Simulation summary

rev-vdW-DF2 gives the reaction SiH3F* → SiH3* + F* on Mo(110) (remark: it probably has a faster way to split) a breaking F-Si bond distance at the TS of 2.11 angstrom, a magnitude of the imaginary frequency at the transition state in the rigid-slab approximation of 178 cm⁻¹, a total net Bader charge of the adsorbed species in the TS geometry of -0.90 e and a zero-point vibrational energy correction to the forward reaction barrier of -0.06 eV. harmonic transition-state theory on rev-vdW-DF2 predicts that WF3* → WF2* + F* on W(110) (remark: this method missed its lab check on barriers) has a lg(k_fwd/s⁻¹) at 200 °C of 6.2, a lg(k_fwd/s⁻¹) at 300 °C of 7.4, a lg(k_fwd/s⁻¹) at 400 °C of 8.3 and a log₁₀(k_−1/s⁻¹), reverse step, per site with θ = 1 for each reacting adsorbate, T = 300 °C of 6.8. PBE0-D3(BJ)//ωB97X-D3(BJ) predicts that the reactant complex of the gas-phase abstraction Ir(acac)(cod) + OH → Ir(cyclo[CH2CH2CHCHCH2CHCHCH])(acac) + H2O (doublet; acac: acetylacetonate, cod: 1,5-cyclooctadiene) (remark: not checked against measurements) has an enthalpy minus the summed enthalpies of the isolated reactants, all at 298 K of -135.1 kJ/mol. LC-ωPBE-D3(BJ)/SMD//B3LYP-D4 gives the aqueous cleavage of the Hf-O bond of Hf(OH)3-OHf(OH)3 (a cluster model of HfO2) by OH⁻ (2 further explicit waters, etchant at 1 mol/L, hydrolysis) (remark: this method missed its lab check; the metal has fewer neighbors than in many solids, so may react far more easily than its film; the metal may hold too few waters; ωB97M-V's barriers on metals are below measured ones; forms with a further bridge, which can be much lower, were left out) a free energy of activation ΔG_act (25 °C, max. rise from reactants or any prior minimum) of 57.4 kJ/mol and a log10 of the reaction rate per bond in 1/s from the Eyring equation at 25 °C with 1 M etchant of 2.7. DFT (PBEsol) gives Ce-doped polar orthorhombic Hf0.5Zr0.5O2 (Pca2₁) with Ce on 6.25% of cation sites (ε = -2% (biaxial), (111) film, Hf15Zr15Ce2O64 SQS supercell, uniform P reversal along the tetragonal-mediated path) (remark: not checked against measurements) a polarization reversal barrier of 46.2 meV per formula unit, a ΔE between final and initial polarization states, E_final − E_initial, with dopants kept on their original sites of 8.9 meV per formula unit and a half of the polarisation reversal 2P_s along the c-axis of 55.4 μC cm⁻². PBEsol on HSE06 geometries gives a Si–N defect pair (Si_Ga–N_O) in InGaZnO4 in #10 (Ga and Zn ordered in rows, charge +1, spin 1/2, on the O site with 2 Ga and 2 Zn at a mean 2.03 Å, about C1 symmetry, nucleus: Si with 3 O at 1.64 to 1.69 Å and 1 N at 1.76 Å, part of the defect, 1.76 Å from the atom with the most spin) (remark: the isotropic part lacks core polarization) a ²⁹Si isotropic hyperfine coupling constant of 29.4 MHz and a b(²⁹Si) (A∥ = a + 2b) of -0.51 MHz. BEEF-vdW on rescaled rev-vdW-DF2 geometries predicts that the (112) slab of tetragonal MoSi2 with one Zr atom substituted at the Mo site 1.1 Å below its Si-terminated surface (remark: the same calculation in rev-vdW-DF2 missed its lab check on pure metals) has a substitution energy of Zr for Mo relative to bulk Zr and bulk Mo of 0.32 eV and an E_seg (vs. equivalent site 5.0 Å deep, negative when this site is preferred) of -0.89 eV. r²SCAN+rVV10 with PBEsol's Born charges and ε∞ gives perovskite-structured SrSnO3 ((001) film coherently strained by -3% in plane, I4/mcm, pseudocubic frame with a ≤ b, monodomain at 0 K and fixed strain) (remark: not checked against measurements) a mean static dielectric constant ε0 of 15.4, a static out-of-plane permittivity of 16.4, a static k-value in the a direction of 14.8, a static dielectric constant along b of 14.8 and a total (ionic + electronic) dielectric constant in the c direction of 16.4.